First-principles data

## La2Si2O7 glass, reaction La-O + HCl → La-Cl + H-O of one molecule with one La-O bond, at one representative 2.46 Å La–O bond, attacked La coordinated by 6 O, leaving O by 1 Si and 2 La at 120° and 132° to that bond
r²SCAN+rVV10 results
remark: a learned potential made the glass
calculated electronic gap of the cell at k = 0 before the gas molecule enters: 4.59 eV

## 2H-MoTe2:W (P63/mmc, [W] = 5.4×10²⁰ cm⁻³, 4.17% of Mo sites), neutral dopants periodically arranged in the layered bulk, cell fixed to the undoped r2SCAN+rVV10 one, spin-orbit interaction omitted
HSE06 on r²SCAN+rVV10 geometries results
remark: not checked against measurements
conduction-band velocity normalised to the undoped value, after correction for supercell folding, at the energy to which one electron per dopant would fill the band: 1
conduction-band unfolding weight at the nominal Fermi energy for one electron per impurity: 99 %
W character of the CB (at EF for 1 e⁻ per dopant): 1.8 %
projection of the pristine host conduction band onto the atom the dopant replaces, at the Fermi energy assuming one electron per dopant: 3.1 %